Simulation summary

Within BEEF-vdW on rescaled rev-vdW-DF2 geometries, subsurface interstitial F under the Co/Si-terminated CoSi2(110) surface (1.2 F atoms/nm², most stable site up to 2.15 Å deep) (remark: the same calculation in rev-vdW-DF2 missed its lab check on pure metals) is found to have an absorption energy E_abs of F referenced to HF(g) − 1/2 H2(g) (negative when exothermic) of 2.95 eV and an energy relative to adsorbed F of 4.14 eV.

subsurface interstitial S under the Si-terminated PtSi(011) surface (axes b < a < c, 1.3 S atoms/nm², most stable site 2.37 to 4.73 Å deep) was studied in rev-vdW-DF2 (remark: this method missed its lab check on pure metals; metastable, as a structure with a displaced host atom lies lower), where its reaction energy for H2S(g) → S(absorbed) + H2(g) (negative if exothermic) equals 3.36 eV and its energy relative to adsorbed S equals 4.33 eV.

interstitial C in the subsurface of ferromagnetic Ni(111) (2.1 C atoms/nm², most stable site 2.15 to 4.3 Å deep) was studied in RPBE on rescaled rev-vdW-DF2 geometries (remark: the same calculation in rev-vdW-DF2 missed its lab check on pure metals), where its energy of absorption of carbon with respect to gaseous CH4 minus 2 H2 (negative when exothermic) equals 2.16 eV and its energy relative to adsorbed C equals -0.19 eV.

C absorbed interstitially beneath the N-terminated (10-11) surface of ε-phase TaN (1.2 C atoms/nm², most stable site 2.15 to 4.3 Å deep) was studied in r2SCAN+rVV10 on rescaled rev-vdW-DF2 geometries (remark: the same calculation in rev-vdW-DF2 missed its lab check on pure metals; metastable, as a structure with a displaced host atom lies lower), where its energy of absorption of carbon with respect to gaseous CH4 minus 2 H2 (negative when exothermic) equals 5.61 eV and its energy relative to adsorbed C equals 3.71 eV.

Within rev-vdW-DF2, atomic chlorine incorporated interstitially just below the (100)-oriented Mo surface (1.3 Cl atoms/nm², most stable site 2.15 to 4.3 Å deep) (remark: this method missed its lab check on pure metals; metastable, as a structure with a displaced host atom lies over 1 eV lower) is found to have an absorption energy E_abs of Cl referenced to HCl(g) − 1/2 H2(g) (negative when exothermic) of 6.16 eV and an energy relative to adsorbed Cl of 8.45 eV.

Within rev-vdW-DF2, subsurface P interstitial in Si/Ti-terminated C54-TiSi2(131) (axes a < b < c, 1.4 P atoms/nm², most stable site up to 2.15 Å deep) (remark: this method missed its lab check on pure metals; a host atom moved far off its site; metastable, as a structure with a displaced host atom lies over 1 eV lower) is found to have a P absorption energy E_abs referenced to gas-phase PH3 − 3/2 H2 (negative values are exothermic) of 1.92 eV and an energy relative to adsorbed P of 3.71 eV.

Within rev-vdW-DF2, subsurface interstitial S under the Si-terminated NiSi2(111) surface (2.0 S atoms/nm², most stable site up to 2.58 Å deep) (remark: this method missed its lab check on pure metals; a host atom moved far off its site; metastable, as a structure with a displaced host atom lies lower) is found to have a reaction energy for H2S(g) → S(absorbed) + H2(g) (negative if exothermic) of 2.71 eV and an energy relative to adsorbed S of 3.75 eV.

a subsurface N interstitial in Ti5Si3(0001) (Si/Ti termination) (2.1 N atoms/nm², most stable site up to 2.15 Å deep) was studied in rev-vdW-DF2 (remark: this method missed its lab check on pure metals), where its N absorption energy E_abs referenced to gas-phase NH3 − 3/2 H2 (negative values are exothermic) equals -3.54 eV and its energy relative to adsorbed N equals -1.81 eV.

Within RPBE on rescaled rev-vdW-DF2 geometries, Al-terminated γ-TiAl(110) slab with N in a subsurface interstitial position (indices of the four-atom cell, 1.5 N atoms/nm², most stable site up to 2.15 Å deep) (remark: the same calculation in rev-vdW-DF2 missed its lab check on pure metals) is found to have a N absorption energy E_abs referenced to gas-phase NH3 − 3/2 H2 (negative values are exothermic) of -0.87 eV and an energy relative to adsorbed N of -0.14 eV.